Formula, Space group, Theory, Remark, Formation enthalpy [eV per atom]
BaSr3Pd4Te4, C2, MACE-MPA-0 (machine-learned potential), -, -1.17
K2InTiCl6, R-3, r2SCAN, -, -1.87
AlRe8Zr3, P3m1, LAK, doubtful: it includes the strain energy of another functional's geometry, -0.38
HfTiSi4, Pmma, r2SCAN, -, -0.55
Ni7Fe6Mn, P4/mmm, SevenNet-l3i5 (machine-learned potential), -, -0.08
Ni9Sc2Ba, R-3m, r2SCAN, doubtful, -0.18
Ga5BN6, P-62m, LDA, doubtful: it includes the strain energy of another functional's geometry, -0.31
Hf5ZrAlAs2, Amm2, PET-OMat-S (machine-learned potential), -, -0.59
TiMo2Al, F-43m, HSE06, doubtful: it includes the strain energy of another functional's geometry, -0.21
ordered FeIn0.125Ga0.125Al0.75, Fmmm, PBEsol, -, -0.22
Co4W3VGe4, Pm, r2SCAN, -, 0.00
Cu2AgNi, R-3m, HSE06, doubtful: it includes the strain energy of another functional's geometry, 0.20
ZnCa4Sr3, P4/mmm, r2SCAN+D3(BJ), doubtful: it includes the strain energy of another functional's geometry, -0.02
GaAgP2Se6, C2, r2SCAN, doubtful: it includes the strain energy of another functional's geometry, -0.28
Sn4Cu2Au, R-3m, PET-OMat-S (machine-learned potential), -, -0.07
Ga2In6Ba, P4/mmm, HSE06, -, -0.19
RuTiSr4O8, Cmmm, HSE06, doubtful: it includes the strain energy of another functional's geometry, -2.73
Zn6TiZr5, Cmmm, BEEF-vdW, doubtful: it includes the strain energy of another functional's geometry, -0.25
ScGe, I41/amd, PBEsol, -, -0.89
Hf5Te4, I4/m, SOGGA, doubtful: it includes the strain energy of another functional's geometry, -0.72
GaRu3Sc4, R-3m, HSE06, doubtful: it includes the strain energy of another functional's geometry, -0.77
Mg2SrI6, C2/m, LDA, doubtful: it includes the strain energy of another functional's geometry, -1.75
Hf3SnSe6Te2, Cm, HSE06+D3(BJ), doubtful: it includes the strain energy of another functional's geometry, -1.09
SrCaSb, I4/mmm, r2SCAN+D3(BJ)+SOC, doubtful: it includes the strain energy of another functional's geometry, -1.14
ordered Hf0.5Ti0.5TaSi, Pmc21, PBEsol, -, -0.70
In2CdAlAg4La2, P4mm, optB86b-vdW, doubtful: it includes the strain energy of another functional's geometry, -0.27
CrAg2Br6, R-3, optB88-vdW, -, -0.87
Hg4PoTe3, Pm-3m, OFR2, -, -0.05
Pt3Mn2Ti, Cmmm, PBEsol, not the ground state, -0.53
Ru3CoEu2Si4, C222, SevenNet-l3i5 (machine-learned potential), -, -0.73
CeTiGe, P4/nmm, PBEsol, -, -0.57
CuSr2, C2/m, PBEsol, -, -0.04